SrLi4CTe [R3m] was studied in HSE, where its calculated smallest valence-to-conduction band gap at the same k-point equals 0.856 eV.

the (11-20) ferroelectric LN surface (7.7 Å thick) was studied in GGA-PBEsol, where its calculated smallest valence-to-conduction band gap at the same k-point equals 2.906 eV. In the lab, bulk LiNbO3 (R3c) shows a smallest direct gap of 3.8 eV (single crystal, optical absorption).

The (11-20) surface of ilmenite CdSnO3 [R-3] (8.2 Å film) was studied in PBE0, where its calculated smallest valence-to-conduction band gap at the same k-point equals 3.393 eV. In experiments on bulk CdSnO3 (ilmenite, R-3), the band gap is 3.07 eV.

HfO2 [Pbca] was studied in PBE0@PBE, where its calculated smallest valence-to-conduction band gap at the same k-point equals 6.566 eV. Measurements on HfO2 (phase not stated) find a smallest direct gap of 5.9 eV.